Computed values

HSE06 hybrid DFT run on rubidium telluride Rb2Te5 in C2/m finished: V/N = 41 Å³ per atom
rVV10 run on aluminum gallium tin telluride AlGa3Sn4Te4 in Pm finished: V/N = 34 Å³ per atom
PET-MAD-S 1.6 (machine-learned potential) run on Mg4Sc6HfZr in I4/mmm finished: V/N = 24 Å³ per atom
SevenNet-l3i5+D3(BJ) (machine-learned potential) run on BaCuSeF in P4/nmm finished: V/N = 20 Å³ per atom
SevenNet-l3i5+D3(BJ) (machine-learned potential) run on Mg-Sc-Zr-Ir compound MgScZrIr in F-43m finished: V/N = 18 Å³ per atom
DFT (PBEsol) run on Y-Co-In-Ga compound Y2CoInGa in Cm finished: V/N = 21 Å³ per atom
HSE06 hybrid DFT run on MgBe2Hg9S6Te6 in Cm finished: V/N = 28 Å³ per atom
r2SCAN meta-GGA run on cadmium tin antimonide CdSnSb2 in I-42d finished: V/N = 35 Å³ per atom
r2SCAN meta-GGA run on magnesium platinum silicide Mg4PtSi2 in R-3m finished: V/N = 20 Å³ per atom
DFT (PBEsol) run on CsTaSBr4 in C2 finished: V/N = 32 Å³ per atom
HISS run on Hf4Ti2Si3Ge in Amm2 finished: V/N = 17 Å³ per atom
HSE06 hybrid DFT run on AgBC4P4 in P-43m finished: V/N = 28 Å³ per atom
DFT (PBEsol) run on Mg3ZnS3Te in Pmm2 finished: V/N = 24 Å³ per atom
r2SCAN meta-GGA run on cesium rubidium potassium antimonide Cs3RbK2Sb2 in P3m1 finished: V/N = 50 Å³ per atom
r2SCAN+rVV10 run on yttrium copper oxide YCuO3 in Pbcm finished: V/N = 12 Å³ per atom
HISS run on Mg-La-Hg-Sn compound Mg2La4HgSn in Pmmm finished: V/N = 31 Å³ per atom